Calculated properties

Crystal & Case & Method & Remark & Result \\
\hline
hexafluoroacetylacetone (enol) adsorbed on TiN(111), with a full layer of O in the places of the next N, and H on one O in three & non-dissociative adsorption, θ = 1.08 nm⁻² & vdW-DF2 & an idealized termination; a bond of the surface opens & shortest bond from adsorbate O to surface Ti 1.93 Å \\
O3 adsorbed on bare C54-TiSi2(001) & coverage 0.64 per nm², reacted: split into 3 × O (on Si and Ti), 2 O-O bonds opened & optB88-vdW & may include a relaxation of the slab itself; the thin slab distorts; the surface is metastable, as it has a lower form & shortest bond from adsorbate O to surface Ti 1.87 Å \\
acetylacetone (enol) adsorbed on bare anatase TiO2(101) & non-dissociative adsorption, θ = 0.86 nm⁻² & r²SCAN+rVV10 & - & shortest bond from adsorbate O to surface Ti 2.19 Å; largest change in O-H bond length on adsorption -0.027 Å; largest change in C-O bond length on adsorption 0.016 Å; largest change in C-C bond length on adsorption -0.015 Å \\